Computed values

Compound; Space group; System; Functional; Result; expt.
SnZr2Hf2S10; P-3m1; under biaxial strain of +1.5% in the (0001) plane, other dimensions fixed; PBEsol; electron effective mass 0.55 m₀; -
Ti3Nb2N5; I4/mmm; +1% [100] uniaxial strain; r²SCAN; "electronic density of states near the Fermi level (within about 0.2 eV) 0.444 states/eV per atom; strain energy per atom 1.264 meV/atom; uniaxial stress σ (positive in tension) 4.159 GPa"; -
Ni4PdMn3; Cmmm; -; PBE; E_form -0.07 eV atom⁻¹; -
ZnS; P3m1; -2.4% [0001] uniaxial strain; RPBE; theoretical bandgap energy 2.68 eV; unstrained ZnS (cubic, F-43m): band gap = 3.68 eV (298 K)